Within r²SCAN+rVV10, the band of the rock of CH3 bonded to Si (the highest in wavenumber of 3 such; 3 modes per cell) at the reacting site after the step O-H* + SiMe3(NMe2) → O-SiMe3* + HNMe2 on α-quartz SiO2(0001) with 9.7 geminal silanols per nm² (1.4 nm² per periodic cell) (remark: the product may have lower forms) is found to have a relative weight of the specified vibration in the band of 67 %.